DFT results

Compound  Symmetry  Case  Functional  Remark  Specific surface energy [J/m2]  observed
cubic gallium(III) arsenide  -  (110) face, t_film = 8.2 Å  GGA-PBE  -  0.55  surface energy 0.76 J/m² ((110) face, fracture surface energy)
cadmium(II) sulfide  P63/mmc  (11-20) face, t_film = 11.5 Å  SevenNet-l3i5 (machine-learned potential)  -  0.20  -
VAg3  Pm-3m  (111) surface, 4.8 Å film  GGA-PBE  -  0.91  -
LiCuS  P63/mmc  (11-20) surface, 5.8 Å film  r2SCAN+D3(BJ)  -  0.94  -
ZnSnAsSb  R3m  (11-20) surface, 6.4 Å film  rev-vdW-DF2  doubtful: it includes the strain energy of another functional's geometry  0.57  -
Bi3Na  P63/mmc  (0001) face, t_film = 5.6 Å  AM05  -  0.33  -
Ru2CoNi3Al6  Cmmm  (010) surface, 18.7 Å film  GGA-PBEsol  doubtful: it includes the strain energy of another functional's geometry  2.22  -
MoTi  Cmmm  (010) face, t_film = 11.5 Å  WC  doubtful: it includes the strain energy of another functional's geometry  2.39  -
Co  Fm-3m  (111) surface, 6.1 Å film  DFT-LDA  doubtful: it includes the strain energy of another functional's geometry  2.72  Co (Fm-3m): mean surface energy 1.95 J/m² (solid at melting point)
InSc4N5  C2/m  (100) face, t_film = 9.2 Å  PET-OMAD-S (machine-learned potential)  -  3.22  -
fluorite-type CuAl2  Fm-3m  (110) face, t_film = 8.1 Å  DFT-LDA  doubtful: it includes the strain energy of another functional's geometry  1.56  -
Ti2BC  P21/m  (100) surface, 8.7 Å film  r2SCAN meta-GGA  -  1.75  -
AlGaO3  R-3  (0001) face, t_film = 8.8 Å  GGA-PBEsol  -  1.12  -
NbP  I41md  (110) surface, 7.1 Å film  GGA-PBEsol  doubtful: it includes the strain energy of another functional's geometry  2.50  -
Li2FCl  P3m1  (11-20) surface, 10.7 Å film  SevenNet-0 (machine-learned potential)  -  0.04  -
Li2SbNbO6  Amm2  (010) face, t_film = 10.0 Å  GGA-PBEsol  -  0.15  -